Calculations on In3GaO6 (R3, rhombohedral) with mBJ yield a calculated direct gap Eg,dir of 3.188 eV.

Calculations on SeCl4 (P212121) with hybrid DFT (HSE06) yield a calculated direct gap Eg,dir of 3.219 eV.